Computed values

amorphous HfO2 with 6.7 OH per nm², reaction Hf(NMe2)4 → HfC8H24N4(H)* (in which the surface's O-H bond parts, with what it took from the surface in brackets; Hf(NMe2)4 = tetrakis(dimethylamido)hafnium) at a full inhibitor layer of FC6H4NH2 (bound by FC6H4NH2 + OH* → C6H5NF* + H2O; 3.3 per nm²), 1.19 nm² cell, gas at 10 Pa
functional: transition-state theory on HSE06-D3(BJ)//r2SCAN+rVV10
remark: not checked against measurements; one patch of a glass that a learned potential made; the product can fall back, so it assumes a further step that takes 1 s; with estimated vibrations
log₁₀ of the net reaction rate per surface site (s⁻¹) at 150 °C, side reactions ignored: -14.5
log₁₀ of the net reaction rate per surface site (s⁻¹) at 250 °C, side reactions ignored: -15.7
log₁₀ of the net reaction rate per surface site (s⁻¹) at 350 °C, side reactions ignored: -16.5

methylated amorphous SiO2 (a model of SiOCH), with 2.8 Si-CH3 and 1.4 OH per nm², reaction C10H23Si* + H2 → C10H24Si + H* at a full inhibitor layer of (dimethylamino)dimethyl(octyl)silane (bound by SiMe2(nOct)(NMe2) + H* → SiC10H23* + C2H7N; 0.7 per nm²), 1.45 nm² cell
functional: r2SCAN+rVV10
remark: crowded by its periodic images; one patch of a glass that a learned potential made; the slab may have a lower form
Si–H separation at the saddle point for the bond that forms: 1.75 Å
H–O separation at the saddle point for the bond that forms: 1.34 Å
interatomic H–H distance at the TS for a bond that breaks: 0.91 Å
Si–O separation at the saddle point for the bond that breaks: 2.11 Å
lower bound on the imaginary frequency along the reaction coordinate at the transition state: 925 cm-1
zero-point correction to the TS energy referenced to the separated reactants: 0.10 eV

TiN (100), bare, reaction [CH3O3S]* + Mo(CO)6 → [CH3O3S]Mo(CO)5* + CO at a full inhibitor layer of methanesulfonic acid (bound by MeSO3H → CH3SO3* + ½ H2; 5.6 per nm²), less one molecule per cell,, 1.78 nm² surface unit cell, gas-phase pressure of 10 Pa
functional: transition-state theory on optB88-vdW//r2SCAN+rVV10
remark: not checked against measurements; with estimated vibrations
Arrhenius E_a of the reaction from the adsorbed state at 250 °C: 1.35 eV
log10 of the forward rate constant from the adsorbed state (s⁻¹) at 250 °C: -2.3
lg(k_rev/s⁻¹), T = 250 °C: 4.7
Arrhenius activation energy for desorption of the gaseous product at 250 °C: 0.93 eV
250 °C desorption rate constant of the gaseous product, as log10(k/s⁻¹): 8.4
log10 of the reactive uptake coefficient at 250 °C: -10.3

(110)-oriented W with a (2×1) superstructure of O in threefold hollows (one O per two surface W atoms), reaction MoO2Cl2 → MoO2Cl* + Cl* at a full inhibitor layer of aniline (bound by aniline → C6H6N* + ½ H2; 3.5 per nm²), less one molecule per cell,, 1.70 nm² surface unit cell, gas-phase pressure of 10 Pa
functional: transition-state theory on rev-vdW-DF2//r2SCAN+rVV10
remark: not checked against measurements; an unconfirmed saddle; the product can fall back, so it assumes a further step that takes 1 s; with estimated vibrations
log₁₀ of the net reaction rate per surface site (s⁻¹) at 250 °C, side reactions ignored: -2.6
log₁₀ of the net reaction rate per surface site (s⁻¹) at 400 °C, side reactions ignored: -1.9
log₁₀ of the net reaction rate per surface site (s⁻¹) at 550 °C, side reactions ignored: -3.0